First-principles data

r²SCAN gives CuAlTeS (I2_12_12_1, orthorhombic) (remark: signs depend on the cell's orientation) an optical-phonon contribution to the Pockels tensor element r52 of 0.70 pm/V, an optical-phonon contribution to the Pockels tensor element r41 of 0.51 pm/V and an optical-phonon contribution to the Pockels tensor element r63 of 0.48 pm/V.
r²SCAN gives ordered BeTe0.75Se0.25 (P-4m2, tetragonal) (remark: signs depend on the cell's orientation) an optical-phonon contribution to the Pockels tensor element r51 of 0.86 pm/V and an optical-phonon contribution to the Pockels tensor element r13 of 0.78 pm/V.
r²SCAN gives SrCaAl4O8 (Imm2) (remark: signs depend on the cell's orientation) an optical-phonon contribution to the Pockels tensor element r51 of -0.78 pm/V, an optical-phonon contribution to the Pockels tensor element r42 of -0.47 pm/V, an optical-phonon contribution to the Pockels tensor element r13 of -0.46 pm/V, an optical-phonon contribution to the Pockels tensor element r33 of -0.80 pm/V and an optical-phonon contribution to the Pockels tensor element r23 of -0.34 pm/V.
r²SCAN predicts that ordered BeTe0.6Se0.4 (I-4m2, tetragonal) (remark: signs depend on the cell's orientation) has an optical-phonon contribution to the Pockels tensor element r51 of -0.86 pm/V and an optical-phonon contribution to the Pockels tensor element r13 of -0.78 pm/V.
r²SCAN predicts that 10H-carborundum (P3m1, trigonal) (remark: signs depend on the cell's orientation) has an optical-phonon contribution to the Pockels tensor element r33 of 0.68 pm/V.
r²SCAN gives chalcopyrite BeGeN2 (remark: signs depend on the cell's orientation) an optical-phonon contribution to the Pockels tensor element r63 of 0.54 pm/V and an optical-phonon contribution to the Pockels tensor element r41 of 0.62 pm/V.
r²SCAN predicts that BeTe (F-43m) (remark: signs depend on the cell's orientation) has an optical-phonon contribution to the Pockels tensor element r41 of 0.78 pm/V.
r²SCAN predicts that AgAl5S8 (F-43m) (remark: signs depend on the cell's orientation) has an optical-phonon contribution to the Pockels tensor element r41 of 0.23 pm/V.
r²SCAN gives zinc-blende BeSe (F-43m) (remark: signs depend on the cell's orientation) an optical-phonon contribution to the Pockels tensor element r41 of 0.80 pm/V.
r²SCAN predicts that wurtzite AlAs (P63mc) (remark: signs depend on the cell's orientation) has an optical-phonon contribution to the Pockels tensor element r33 of 0.84 pm/V, an optical-phonon contribution to the Pockels tensor element r51 of -0.23 pm/V and an optical-phonon contribution to the Pockels tensor element r13 of -0.30 pm/V.
r²SCAN gives ScAl7N8 (Cm) (remark: signs depend on the cell's orientation) an optical-phonon contribution to the Pockels tensor element r53 of -0.31 pm/V and an optical-phonon contribution to the Pockels tensor element r51 of 0.04 pm/V.
r²SCAN gives ordered Mg0.5Zn0.5F2 (Pnc2, orthorhombic) (remark: signs depend on the cell's orientation) an optical-phonon contribution to the Pockels tensor element r13 of 0.04 pm/V.
r²SCAN gives BN (F-43m) (remark: signs depend on the cell's orientation) an optical-phonon contribution to the Pockels tensor element r41 of 0.61 pm/V.
r²SCAN predicts that ordered Ga0.75Al0.25N (P-43m, cubic) (remark: signs depend on the cell's orientation) has an optical-phonon contribution to the Pockels tensor element r41 of 0.69 pm/V.
r²SCAN predicts that AlPO4 (I-4) (remark: signs depend on the cell's orientation) has an optical-phonon contribution to the Pockels tensor element r13 of -0.12 pm/V and an optical-phonon contribution to the Pockels tensor element r51 of 0.07 pm/V.
r²SCAN predicts that Cu2SiS3 (Cmc2_1, orthorhombic) (remark: signs depend on the cell's orientation) has an optical-phonon contribution to the Pockels tensor element r13 of 0.10 pm/V and an optical-phonon contribution to the Pockels tensor element r23 of 0.02 pm/V.